## ScAl (Pm-3m), Nb on Sc's site
r²SCAN results
Nb Bader charge: -0.24 e
atomic magnetic moment of niobium: 0 μB
relaxation volume ΔV_rel: -6.5 Å3
d_min(Nb-Al): 2.86 Å
d_min(Nb-Sc): 3.34 Å

## W2C (P-31m), Nb migration by the interstitial mechanism
r²SCAN results
Bader charge on Nb at the saddle point: 0.82 e
Nb magnetic moment at the saddle point: 0 μB
V_rel (saddle point): 20.6 Å3
nearest niobium-carbon distance at the transition state: 2.23 Å
nearest niobium-tungsten distance at the transition state: 2.49 Å